First-principles data

Within HSE06 ΔSCF on r2SCAN+rVV10 geometries, a surface Hf atom (bonded to 6 O, and to O of the adsorbate; 1.6 Å below the adsorbate-free surface's top heavy atom; one of 2 alike) beside the adsorbed product of the step O-H* + Si(nPr)(OMe)3 → O-Si(nPr)(OMe)2* + MeOH on hydroxylated monoclinic HfO2(-111) surface (2.3 terminal OH/nm², 2.3 bridging OH/nm²) (coverage 0.76 per nm²) (remark: its lab check passed, but had no case like this; the product may have lower forms; less sure for a transition metal in a compound) is found to have a Hf 4f7/2 relative binding energy (substrate line set to zero) of 0.16 eV.